First-principles data

Calculations on monoclinic Mo2CrLiO8 in C2/m (element: Li) with PBEsol+U+V (each end's U and V by linear response) yield a mean voltage for removing all the Li, by PBEsol+U+V of 5.23 V.